First-principles data

Q: What does optB86b-vdW give for a stack of α-In2Se3 (fourfold side up), α-In2Se3 (fourfold side down) and α-In2Se3 (fourfold side down) (bottom to top) in AcBbA BcCaB CaAbC stacking (stacking listed bottom to top, anions in uppercase) (remark: not checked against measurements)?
A: The lattice constant (fixed at the monolayer value) is 4.047 Å.

Task: estimate the LDA result for an antiparallel bilayer of MoS2 sliding from AbA BaB to AbA CbC stacking (stacking listed bottom to top, anions in uppercase) (remark: not checked against measurements).
Answer: lattice constant (fixed at the monolayer value) 3.120 Å, energy barrier for sliding out of AbA BaB stacking 30.62 meV per unit cell, sliding barrier per area (initial stacking AbA BaB) 3.631 meV/Å², energy barrier for sliding out of the AbA CbC configuration 4.35 meV per unit cell and maximum interlayer shear stress for sliding out of AbA BaB stacking 787 MPa

Q: What does LDA give for an R-type WSe2 homobilayer switching from AbA BcB to AbA CaC stacking by interlayer sliding (P_⊥ = 4 GPa, sites bottom → top, anions uppercase) (remark: not checked against measurements)?
A: The lattice constant (fixed at the monolayer value) is 3.252 Å, the change in the vacuum-to-vacuum electric potential difference, top minus bottom is 231.5 mV, the switchable vertical polarization in 2D (half the absolute difference in areal dipole density between the two states) is 1.025 pC/m, the sliding energy barrier is 47.13 meV per unit cell, the interlayer sliding barrier per unit area is 5.144 meV/Å² and the interlayer shear strength is 1381 MPa.

Q: What does rev-vdW-DF2 give for a 4-layer stack of InSe in AbbA BccB AbbA BaaB stacking (stacking listed bottom to top, anions in uppercase) (remark: not checked against measurements)?
A: The lattice constant (fixed at the monolayer value) is 4.035 Å, the interlayer E_bind (per interface) is 15.75 meV/Å², the electrostatic potential step Δφ across the slab (vacuum above minus below) is -2.9 mV and the perpendicular 2D polarization P_⊥ (positive from bottom to top) is -0.026 pC/m.